DFT results

- La2H5 (space group R-3m, rhombohedral), wavelength: 633, thickness: 10: r2SCAN+rVV10 least plasma energy over polarisations 0.71 eV, reflectance at 633 nm 26 %, plasmonic quality −ε1/ε2 at 633 nm 0.00, lightness L* 55, redness a* 3, yellowness b* 3